Q: What does DFT (PBEsol) give for the (100) facet of yttrium scandium indium nitride YSc2InN4 (I-4m2) (film thickness 11.5 Å)?
A: The surface energy γ is 1.06 J/m2.

Task: estimate the RPBE result for the (111) facet of intermetallic Pt3Al (Pm-3m) (film thickness 8.9 Å) (remark: doubtful: it includes the strain energy of another functional's geometry).
Answer: surface energy γ 1.37 J/m2